## CsCl-type MgPd in Pm-3m, +2% uniaxial strain along [001]
EAM (force field) results
wavenumber of the lowest-lying optical phonon at the Brillouin zone centre (negative if imaginary): 275.4 cm^-1